We ran LDA on ScAl3C3 in P63/mmc and found that its softest optical mode frequency at q = 0 (negative if unstable) is 40.04 cm-1.